Computed values

We ran DFT (PBE) on AgAl3 [P-1] and found that its density of states within about 0.4 eV of the Fermi level is 0.370 states/eV per atom. When the (010) facet of MoTaZr [Cmmm, orthorhombic] (6.9 Å thin film) is calculated with RPBE (remark: doubtful: it includes the strain energy of another functional's geometry), the surface energy is 1.71 J/m². We ran PW91 on a neutral Li vacancy in Li2O [Fm-3m] (48-atom cell) (remark: doubtful) and found that its net spin moment of the cell is 0.347 μB and its largest spin moment on one atom is 0.037 μB. We ran DFT-LDA on ZrCl [R-3m] and found that its mean Fermi velocity is 2.514 10⁵ m/s. We ran DFT-LDA on TiPS3 [R-3, rhombohedral] and found that its density of states at the Fermi level is 0.606 states/eV per atom. We ran DFT (PBE) on CdZnTe2 [P3m1] and found that its lattice constant a is 4.513 Å and its lattice constant c is 7.462 Å. We ran PBEsol0 on the point defect Ga_{Li} in B1 LiH (sublattice concentration 1/27) (remark: doubtful) and found that its theoretical widest gap near the Fermi level is 2.118 eV. We ran PBE+D3(BJ) on a (11-20) film of Sr2NF (about 8 Å thick ({110} on the underlying cubic axes)) and found that its electron affinity is 1.61 eV.